DFT results

Task: estimate the r²SCAN+rVV10 result for the (110) surface of Au2AgPb (Fm-3m).
Answer: surface energy 0.84 J/m²

Q: What does r2SCAN meta-GGA give for Ni2TaSi (Pmn21)?
A: The net moment is 0.00 μB per atom.